Simulation summary

Formula	Symmetry	System	Functional	Result	observed
Ni2MoTiB2	P2_1/m	-	r2SCAN	E_form -0.58 eV/atom	-
Mn3NiMg2O8	C2/m	-	r2SCAN	magnetic moment per atom 0.64 μ_B/atom	-
elpasolite GaKCs2F6	-	-	HSE06	computed band gap 8.50 eV	-
OsO2	P2_1	-	PBEsol	E_form -0.90 eV/atom	OsO2 (P42/mnm): formation enthalpy = -70.4 kcal/mol (298 K)
SrLi2Cl4	Ama2	-	PBE	E_form -2.13 eV/atom	-
HfCo2Si	P6_3/mmc	-	r2SCAN+rVV10	E_form -0.52 eV/atom	-
Sc3P	Pnma	-	r2SCAN	magnetic moment per atom 0.00 μ_B/atom	-
LiLuIn2	Fm-3m	-	r2SCAN	K0 50 GPa	-
ThCo2As2	P4/nmm	no spin	r2SCAN	atomic volume 16.1 Å³ per atom	-
Rb2Te2	Cmmm	-	r2SCAN+rVV10	density 4.53 g/cm3; formation energy with respect to competing phases 37 meV/atom; cohesive energy (E_coh) 2.66 eV/atom	-
AlMnY	P-62m	-	r2SCAN	maximum atomic magnetic moment μ_max 4.10 μ_B; magnetisation μ0M 0.28 T; magnitude of the spin polarization at the Fermi level 31 %; energy of the lowest non-ferromagnetic order relative to the ferromagnetic state -159.3 meV per magnetic atom	-
KFe2OF5	P4/mmm	transition: Néel	r2SCAN linear response, mean field	T_N^MFA (linear response) 1078 K	-
W3Se4Br2Cl2	Cm	-	HSE06	computed Eg^dir 1.50 eV	-
LaNF	C2/m	-	r2SCAN+rVV10	K0 119 GPa	-
GaCoF7	P-1	-	r2SCAN+U	density 4.06 g/cm3	-
Tl2Hg3Se3S	C2	-	r2SCAN+rVV10	magnetic moment per atom 0.00 μ_B/atom	-
CoSc4C2O	Pmma	-	r2SCAN	maximum atomic magnetic moment μ_max 1.70 μ_B; magnitude of the spin polarization at the Fermi level 28 %	-
PbSiO3	R3m	-	HSE06	computed Eg^dir 5.21 eV	-
Y3SiBi2	Cmcm	-	r2SCAN	computed band gap 0.00 eV	-
Cs2PoF6	Fm-3m	-	DD-r2SCANH with spin-orbit coupling	Eg^dir − Eg (DD-r2SCANH) 0.26 eV	-
Fe4ZrSi2	P4_2/mnm	non-spin-polarized	r2SCAN	E_form -0.17 eV/atom	-
Th2CN4	P-1	-	r2SCAN+rVV10	computed band gap 2.40 eV	-
Lu5NaC2O4	C2/m	-	r2SCAN	density 10.03 g/cm3; formation energy with respect to competing phases 24 meV/atom; cohesive energy (E_coh) 6.47 eV/atom; total DOS at the Fermi energy 0.02 per eV per atom	-
PtNiSe2	P4_2/m	-	r2SCAN	density 9.27 g/cm3; formation energy with respect to competing phases 60 meV/atom; cohesive energy (E_coh) 4.16 eV/atom; total DOS at the Fermi energy 0.03 per eV per atom	-
BiPbO2I	Cmcm	-	rev-vdW-DF2	magnetic moment per atom 0.00 μ_B/atom	-
KAuTe	Pmma	-	r2SCAN	magnetic moment per atom 0.00 μ_B/atom	-
Bi2Li8O7	C2/m	-	r2SCAN	magnetic moment per atom 0.00 μ_B/atom	-
ReCuN2	P6_3/mmc	-	r2SCAN	energy released on O2 uptake 4.27 eV per molecule; O2 mass uptake (step 1) 11.5 %	-
Ga2Fe	I-42d	-	r2SCAN	computed Eg^dir 0.42 eV	-
Mn2Li3P2F	I4mm	-	r2SCAN	magnetic moment per atom 0.00 μ_B/atom	-
TiHg2LiF6	C2	-	r2SCAN+U	magnetic moment per atom 0.00 μ_B/atom	-
Bi2Sr2Ba2O9	P-3m1	-	r2SCANh	E_form -2.12 eV/atom	-